DFT results

[LAK on r2SCAN geometries] glassy InGaZnO4, O atom (bonded to 2 In and 2 Zn at 1.98 to 2.20 Å), defect-free, quenched sample 4 (remark: such values missed their lab check; a learned potential made the glass): ¹⁷O C_Q = -1.85 MHz
[DFT-r2SCAN] amorphous In-Ga-Zn oxide (In:Ga:Zn = 1:3:2), O atom (bonded to 2 Ga and 1 Zn; 3.16 Å from the defect) at an O vacancy holding one H (charge -1; as H on metal; the missing O was bonded to 1 In, 1 Ga and 2 Zn; nearest metals Zn at 1.4 Å, Ga at 1.6 Å, Zn at 2.3 Å, In at 2.4 Å and Ga at 3.4 Å) (remark: such values missed their lab check; a learned potential made the glass; it may ionize in a larger cell; metals trap two of the electrons, and in HSE06 such forms are almost never as stable as charge +1): ¹⁷O C_Q = 4.47 MHz, electric field gradient asymmetry parameter = 0.60
[HSE06 on r2SCAN geometries] amorphous multicomponent oxide with In, Ga and Zn cations in a mole ratio of 1:1:2, O atom (bonded to 2 In and 2 Zn; 2.77 Å from the defect) at interstitial H (charge +1; as a hydroxyl; nearest metals Zn at 2.5 Å, Zn at 2.6 Å, In at 2.7 Å, In at 2.8 Å and Ga at 2.9 Å) (remark: such values missed their lab check; a learned potential made the glass; includes a lasting rearrangement of the glass): ¹⁷O C_Q = -3.20 MHz
[LAK on r2SCAN geometries] glassy In2O3, O atom (bonded to 4 In; 3.23 Å from the defect) at an O vacancy holding two H (charge 0; as two H on metals; the missing O was bonded to 4 In; nearest metals In at 2.0 Å, In at 2.2 Å, In at 2.3 Å, In at 2.6 Å and In at 3.7 Å) (remark: such values missed their lab check; a learned potential made the glass): ¹⁷O C_Q = -2.63 MHz